Q: What does DFT-r2SCAN give for orthorhombic PtRhRuV (Pmmm, No. 47)?
A: The absorption of a small sphere in water (400 to 700 nm) is 6.0 μm²/μm³ and the absorption of a small sphere in water (700 to 1350 nm) is 2.1 μm²/μm³.